First-principles data

- scandium tantalate (ScTaO4) (I41md): r2SCAN electron band mass 0.95 m_e
- AsBi3S2Se4 (Cm): BEEF-vdW electron band mass 0.24 m_e
- GaAl4N5 (Imm2): mBEEF (remark: doubtful) electron band mass 0.38 m_e
- GaAl3As2PSb (Pm): r2SCAN electron band mass 0.11 m_e